β-Ga₂O₃ (C2/m), chlorine-sulfur pair (ClO–SO), charge state +1, at the O site coordinated by 3 Ga at 1.84–1.94 Å; r²SCAN; Q_Ga (Bader, single atom at r = 1.8 Å from the defect centre): 1.86 e; Q_O (Bader, single atom at r = 2.4 Å from the defect centre): -1.30 e; Q_O (Bader, single atom at r = 2.5 Å from the defect centre): -1.29 e; net Bader charge of one gallium atom located 2.6 Å from the center of the defect, for the lower-valued of 2 kinds of site there: 1.78 e; net Bader charge of one gallium atom located 2.6 Å from the center of the defect, for the higher-valued of 2 kinds of site there: 1.91 e; ⟨q_Bader⟩ over 2 O atoms at 2.8 Å from the defect centre: -1.28 e